Simulation summary

NiAl (space group #221), random substitution of nickel by palladium, Ni-site fraction 12%, overall site fraction 6.1/100 by r2SCAN on PBEsol geometries => rough proportion of the projected density of states (PDOS) at the Fermi energy due to nickel 83 %, rough proportion of the projected density of states (PDOS) at the Fermi energy due to aluminum 9 %, rough proportion of the projected density of states (PDOS) at the Fermi energy due to palladium 8 %
Ca-doped polar orthorhombic ZrO2 (Pca2₁) with Ca on 6.25% of cation sites and charge-compensating vacancies on 3.12% of O sites, Zr30Ca2O62 SQS (one configuration), (001) film, in-plane strain 0% biaxial, single domain, long axis labelled 1, polarization axis labelled 3 with its sense taken from the fluorite parent by r2SCAN+rVV10 (remark: not checked against measurements; the polar phase is strongly distorted) => effective piezoelectric coefficient d33,f of a clamped film along the film normal 0.54 pm/V
SiIN(C(CH3)(NCH3))(CH3)* → Me-amd* + SiI* on the Co/Si-terminated CoSi2(110) surface, Me-amd: N,N'-dimethylacetamidinate by harmonic transition-state theory on rev-vdW-DF2 (remark: this method missed its lab check on barriers) => log10(k1/s⁻¹), forward step, T = 200 °C 9.7, log10(k1/s⁻¹), forward step, T = 300 °C 10.3, log10(k1/s⁻¹), forward step, T = 400 °C 10.7, base-10 logarithm of the per-site reverse rate constant in s⁻¹ at 300 °C and unit coverages 4.2
baddeleyite (ZrO2), O_i defect, net spin moment: 0 μB for charge 0, 1 μB for charge -1 by HISS (remark: a lower electronic state was found; one charge is never the lowest (negative U); one vibration describes it poorly; the host also self-traps holes; from an extrapolated curve; such barriers missed their lab check, and real ones can be far lower) => Marcus barrier for hole capture in charge state -1 0.01 eV
Ru2Al3 (space group #139), solute Ta atoms, chemical-potential range limited by precipitation of the pure elements or by vacancies forming spontaneously, without other compounds as competing phases by DFT-r2SCAN (remark: this method missed its lab check; this route is in doubt) => Ru-rich equilibrium activation enthalpy of diffusion via V_Ru, with its most stable site as the zero of energy 9.10 eV, Q (V_Al mechanism, equilibrium, Ru-rich, from the most stable site) 3.47 eV, Q (V_Ru mechanism, equilibrium, Al-rich, from the most stable site) 4.00 eV, Al-rich equilibrium activation enthalpy of diffusion via V_Al, with its most stable site as the zero of energy 4.74 eV
bare Ru(0001), Ru atom (in C14H18Ru; bonded to H and 6 C, and to 3 Ru of the surface) of reacted Ru(EtCp)2 (rearranged), coverage 0.99 per nm² by r2SCAN+rVV10 (remark: other products may be lower) => bond length d(Ru-H) 1.73 Å, shortest Ru–C bond length 2.04 Å, longest Ru–C bond length 2.28 Å, shortest bond length Ru-Ru (to the surface) 2.58 Å, longest bond length Ru-Ru (to the surface) 2.86 Å, vertical offset Δz from the highest non-H atom of the pre-adsorption surface 2.2 Å
the aqueous cleavage of the Si-Si bond of SiH(SiH3)2-SiH3 (a cluster model of silicon) by F⁻, 4 further explicit waters, etchant at 1 mol/L, associative path by ωB97M-V/C-PCM//B3LYP-D4 (remark: this method missed its lab check; the change with temperature is unreliable) => log10 of the pseudo-first-order Eyring rate constant per bond in s⁻¹ at 80 °C and 1 mol/L etchant -3.8
monoclinic (P21/c) HfO2 with Ca on 6.25% of the cation sites and Nb on 12.5% of the cation sites, stress-free, one quasi-random Hf26Nb4Ca2O64 cell by r2SCAN+rVV10 => mean net Bader charge of Nb 2.87 e, mean net Bader charge of Hf 2.72 e, mean net Bader charge of Ca 1.57 e, mean net Bader charge of O -1.33 e
Al2Sc (space group #227), freestanding 0.5 nm (100) film, Al-terminated 5-layer film (both faces), at 300 K, current along the more conducting of the in-plane <110> axes by PBEsol on rescaled r2SCAN geometries (remark: not checked against measurements) => width-normalized ballistic conductance 3.37 G₀/nm, conductance per unit cross-section in the ballistic limit 0.521 ×10¹⁵ S/m², area-normalized ballistic conductance relative to bulk 0.956, relative conductivity σ/σ_bulk (constant-τ approximation, same τ for both) 1.55
siloxane-terminated α-quartz SiO2(0001), band of the antisymmetric Si-O stretch of O bonded to two Si (one mode per cell) at the reacting site after the step SiMe3(NMe2) → SiMe3* + NMe2*, 1.4 nm² supercell by r2SCAN+rVV10 (remark: such values missed their lab check in r2SCAN+rVV10; the product may have lower forms) => harmonic vibrational frequency 1093 cm-1, harmonic freq. (deuterated, H → D) 1094 cm-1
HF2⁻ attack on a GaF2(H2O)-OGa(OH)2(H2O) cluster representing Ga2O3 with Ga–O bond rupture in aqueous medium, plus 3 explicit H2O, etchant conc. 1 M, route beginning with attachment of the incoming group to the metal by ωB97M-V/C-PCM//B3LYP-D4 (remark: this method missed its lab check; the metal has fewer neighbors than in many solids, so may react far more easily than its film; the metal may hold too few waters; ωB97M-V's barriers on metals are below measured ones; forms with a further bridge, which can be much lower, were left out) => Gibbs free energy barrier at 25 °C (largest rise from the reactants or any preceding minimum) 38.2 kJ mol⁻¹, log10 of the pseudo-first-order Eyring rate constant per bond in s⁻¹ at 25 °C and 1 mol/L etchant 6.1
GaN, nearest-neighbor Ca_Ga–Be_Ga pair, net spin moment: 1 μB for charge +1, 0 μB for charge 0 by DD-r2SCAN (remark: from an extrapolated curve; such values missed their lab check) => Franck–Condon energy EFC in final charge state +1, from the ground-state geometry of initial charge state 0 0.97 eV, Huang–Rhys S of the final charge state +1 after a vertical transition at the geometry of charge state 0 19
step N2H4* → NH2NH* + H* on hfac-precovered Ir(111) (1.9 hfac/nm²), 1.61 nm² cell, hfac: hexafluoroacetylacetonate by rev-vdW-DF2 (remark: the barrier may be too high, as the path starts above the reactants' lowest state) => dTS(N-H), breaking bond 1.56 Å, imaginary frequency of the transition state (magnitude, rigid slab) 887 cm-1, total net Bader charge of the adsorbed species in the TS geometry 0.13 e, zero-point energy correction to the forward activation energy -0.23 eV
Si, nearest-neighbor S_Si–As_Si pair, charge 0, spin 1/2, about Cs symmetry, nucleus: Si with 4 Si at 2.35 to 2.37 Å, 3.75 Å from the atom with the most spin, mean of 2 alike by DFT-HSE06 (remark: the cell is far too small for this state) => Voronoi atomic spin population ρ 0.015 electrons, site-projected net spin of s character (PAW sphere) 0.002 electrons, local p-channel spin population (PAW-sphere projection) 0.001 electrons, d-orbital spin population in the atom's PAW sphere 0.001 electrons
amorphous Ga2O3 (a-Ga2O3), Ga atom (with a share of the trapped electrons; neighbours O at 1.86, 1.87, 2.03 and 2.28 Å; nearest metal Ga at 2.40 Å; 3.0 Å from the defect) at interstitial H (charge -1; as a hydroxyl; nearest metals Ga at 2.3 Å, Ga at 2.3 Å, Ga at 2.4 Å, Ga at 2.5 Å and Ga at 2.9 Å) by DFT-r2SCAN (remark: not checked against measurements; a learned potential made the glass; metals trap two of the electrons; includes a lasting rearrangement of the glass; without the cell's charged background, about 0.2 eV higher per unit of positive charge; with the core hole its sign may differ) => Ga 1s BE shift (initial state only) vs. mean Ga BE of the defect-free film -0.28 eV, change in the atom's initial-state Ga 1s binding energy on introducing the defect 0.20 eV
surface reaction Al(CH3)2Cl* → Al(CH3)2* + Cl* over Al-terminated RuAl(100) with a preadsorbed cyclopentadienyl density of 3.1 per nm², 1.61 nm² surface supercell by harmonic transition-state theory on RPBE//rev-vdW-DF2 (remark: the barrier may be far too high, as the top wasn't joined to the reactant; any barrier to entering the layer is left out; no saddle, as the path falls straight to the products; may be too fast, as any rise to the separated fragments isn't counted) => log10 γ (reaction probability per gas-phase collision with the surface, no blocking by the layer, 300 °C) -20.7